Calculated properties

| crystal | case | functional | remark | ground-state Bader charge of Ge [e] | final-state partial charge on Ge from Bader analysis, including the charge of the core hole [e] |
|---|---|---|---|---|---|
| clean Ge(100)-p(2×2) with buckled dimers | surface Ge atom (bonded to 3 Ge, and to Si of the adsorbate; 0.3 Å below the adsorbate-free surface's top heavy atom) beside the adsorbed product of the step SiMe3(NMe2) → SiMe3* + NMe2*, areal coverage of 0.78 per square nanometer | r2SCAN on r2SCAN+rVV10 geometries | the product may have lower forms | -0.20 | -0.63 |